First-principles data

crystal  space group  case  functional  remark  result
Ni2HfGe2  I4/mmm  (100) surface, 5.7 Å film  DFT-PBEsol  doubtful  average DOS within approximately ±0.2 eV of the Fermi level 0.722 states/eV per atom
Ti2NbZn3  P4/mmm  -  DFT-PBEsol  -  ΔHf -0.18 eV per atom
Sc3PdAg2  P4/mmm  (110) surface plane, 9.4 Å film  DFT-PBEsol  -  average DOS within approximately ±0.2 eV of the Fermi level 0.974 states/eV per atom
TiV5  Cmmm  (100) surface, 4.3 Å film  DFT-HSE06  -  average DOS within approximately ±0.2 eV of the Fermi level 0.733 states/eV per atom
ordered Hf0.5Zr0.5S0.5Se1.5  P-3m1  neutral antisite sulfur on the selenium sublattice (site 3 of 3), 48-atom cell, from the pure elements  r2SCAN+D3(BJ)  -  formation energy E_f -0.47 eV
CaMgGe  P4/nmm  P substituting for Ge, 1 in 8  TM  doubtful: it includes the strain energy of another functional's geometry  energy of substitution -0.45 eV
Mg4ZnCdO6  C2  -  vdW-DF-cx  -  theoretical band gap Eg 2.08 eV
Hf3TiS2Se6  C2  sheet, 1 layer  DFT (LDA)  -  theoretical smallest direct gap 0.182 eV
WMo10  C2/m  (100) surface, 14.3 Å film  r2SCAN+SOC  -  average DOS within approximately ±0.2 eV of the Fermi level 0.684 states/eV per atom
ordered Mg0.75Zn0.25WO4  C2  -  DFT-PBEsol  -  ΔHf -2.39 eV per atom
ScRhCoIn  F-43m  (110) surface plane, 4.4 Å film  DFT-HSE06  doubtful: it includes the strain energy of another functional's geometry  γ_surf 1.66 J m⁻²
Zr4O4Te3S  Cm  -  r2SCAN+D3(BJ)  -  calculated density 6.198 g/cm3; mean nearest-neighbour (NN) spacing 2.357 Å; a 20.96 Å; cell parameter along the b axis 3.609 Å; cell parameter along the c axis 6.258 Å; β (conventional cell) 107.2 °
La3Pd2NiSn3  P31m  aluminum substituting for tin, 1 in 9  DFT-r2SCAN  -  energy of substitution 0.36 eV
Ta5Ga3  I4/mcm  (100) surface plane, 10.2 Å film  DFT-HSE06  -  average DOS within approximately ±0.2 eV of the Fermi level 0.524 states/eV per atom
ordered Hg0.75Zn0.25Te  I-42m  (100) surface plane, 12.8 Å film  r2SCAN+D3(BJ)-ATM  -  ionization potential 5.36 eV
delta-Al3Ni2  P-3m1  chromium substituting for nickel, 1 in 12  DFT-PBEsol  -  average DOS within approximately ±0.4 eV of the Fermi level 0.345 states/eV per atom; spin polarization around the Fermi energy -3.69 %; net magnetic moment of the simulation cell (spin only) 3.004 μB; largest single-site spin moment (m_max) 2.422 μB
WVS4  P-3m1  chromium substituting for vanadium, 1 in 6  MS-PBEl  -  average DOS within approximately ±0.4 eV of the Fermi level 0.180 states/eV per atom; spin polarization around the Fermi energy -59.47 %; net magnetic moment of the simulation cell (spin only) 4.855 μB; largest single-site spin moment (m_max) 1.976 μB
YSc5P6  C2/m  (010) surface plane, 16.9 Å film  DFT-r2SCAN  -  average DOS within approximately ±0.2 eV of the Fermi level 0.179 states/eV per atom
Fe4Ni5  I4/mmm  -  DFT-PBEsol  -  speed of sound (shear waves, polycrystal) 2.919 km/s; Debye temperature derived from elastic moduli 441.6 K
Ga4SnSb2Te  I-42m  selenium substituting for tellurium, 1 in 4  r2SCAN+D3(BJ)-ATM  -  energy of substitution -0.26 eV
rhombohedral BaBiO3  R-3  Ir substituting for Bi (site 2 of 2), 1 in 8  BEEF-vdW  doubtful: it includes the strain energy of another functional's geometry  energy of substitution 1.39 eV
6H-ZnS  P63mc  Pd substituting for Zn (site 3 of 3), 1 in 18  r2SCAN+rVV10  doubtful: the moment doesn't fit the electron count, so bands are partly filled on this k-mesh  net magnetic moment of the simulation cell (spin only) 1.75 μB; largest single-site spin moment (m_max) 0.772 μB
Hf2Co12Si7  P-6  neutral Co vacancy (9-fold site), 42-atom cell  optPBE-vdW  doubtful: the moment doesn't fit the electron count, so bands are partly filled on this k-mesh  net magnetic moment of the simulation cell (spin only) 1.238 μB; largest single-site spin moment (m_max) 0.233 μB
NbGeTe4  Cmc21  -  rVV10  without LO-TO splitting  top zone-centre optical mode 224 cm-1